Simulation summary

We ran LDA on GeAl<sub>2</sub>Te<sub>4</sub> (R-3m) and found that its density of states within about 0.2 eV of the Fermi level is 0.453 states/eV per atom.

When rocksalt TaC (Fm-3m) is calculated with MS2, the density of states within about 0.2 eV of the Fermi level is 0.302 states/eV per atom and the mean Fermi velocity is 9.880 10⁵ m/s.

When rocksalt ZrS (Fm-3m) is calculated with LDA (remark: doubtful), the density of states within about 0.2 eV of the Fermi level is 0.676 states/eV per atom.

When Sr<sub>2</sub>ZrRuO<sub>6</sub> (I4/m) (+0.5% uniaxial strain along [100]) is calculated with GGA-PBE, the density of states within about 0.2 eV of the Fermi level is 0.273 states/eV per atom, the spin polarisation near the Fermi level is -99.09 %, the largest spin moment on one atom is 1.094 μB, the energy relative to the unstrained cell is 0.174 meV/atom and the uniaxial stress, positive in tension is 0.894 GPa.

We ran GGA-PBE on MnFe3Ni4 (I4/mmm) (+0.5% uniaxial strain along [001]) and found that its density of states within about 0.2 eV of the Fermi level is 0.930 states/eV per atom, its spin polarisation near the Fermi level is -26.49 %, its largest spin moment on one atom is 2.974 μB, its energy relative to the unstrained cell is 0.238 meV/atom and its uniaxial stress, positive in tension is 0.629 GPa.

We ran vdW-DF2 on AuHgSn<sub>8</sub> (C222) (+1.6% uniaxial strain along [100], other dimensions held) (remark: doubtful) and found that its density of states within about 0.2 eV of the Fermi level is 0.516 states/eV per atom.

When HfTe<sub>2</sub> (P-3m1) (at 4 GPa) is calculated with r²SCAN+rVV10, the density of states within about 0.2 eV of the Fermi level is 0.227 states/eV per atom and the mean Fermi velocity is 4.922 10⁵ m/s.

When Ni<sub>3</sub>Cu<sub>5</sub> (Cm) is calculated with GGA-PBE (remark: doubtful), the density of states within about 0.2 eV of the Fermi level is 0.764 states/eV per atom.

We ran LDA on Hf2ZrNb2N5 (I4mm) and found that its density of states within about 0.2 eV of the Fermi level is 0.350 states/eV per atom.

When Nb<sub>2</sub>CAs MAX phase (P6<sub>3</sub>/mmc) (-1.2% biaxial strain in the (0001) plane) is calculated with r²SCAN, the density of states within about 0.2 eV of the Fermi level is 0.352 states/eV per atom, the energy relative to the unstrained cell is 4.669 meV/atom and the mean in-plane stress, positive in tension is -4.061 GPa.

When Mn3Ag2Cu5 (P4/mmm) is calculated with rSCAN, the density of states within about 0.2 eV of the Fermi level is 0.411 states/eV per atom, the spin polarisation near the Fermi level is -25.81 % and the largest spin moment on one atom is 3.794 μB.

When TiCu (P6<sub>3</sub>/mmc) is calculated with LDA, the density of states within about 0.2 eV of the Fermi level is 1.903 states/eV per atom, the mean Fermi velocity is 1.389 10⁵ m/s, the spin polarisation near the Fermi level is -19.16 % and the largest spin moment on one atom is 0.330 μB.

We ran GGA-PBEsol on hcp Pt (remark: doubtful) and found that its density of states within about 0.2 eV of the Fermi level is 1.940 states/eV per atom.

When NbNiGe2Si2 (C2) is calculated with GGA-PBEsol, the density of states within about 0.2 eV of the Fermi level is 0.595 states/eV per atom.

When Au<sub>3</sub>Mg (Pm-3m) is calculated with GGA-PBEsol, the density of states within about 0.2 eV of the Fermi level is 0.318 states/eV per atom, the mean Fermi velocity is 10.32 10⁵ m/s, the shear modulus (Hill average) is 29.35 GPa, the Young's modulus (Hill average) is 82.11 GPa, the elastic constant C11 is 160.7 GPa and the elastic constant C12 is 122.2 GPa.

We ran GGA-PBE on RhPtPb<sub>4</sub> (I422) (+2.25% shear strain between [001] and [110]) and found that its density of states within about 0.2 eV of the Fermi level is 0.570 states/eV per atom, its energy relative to the unstrained cell is 0.586 meV/atom and its shear stress is 0.376 GPa.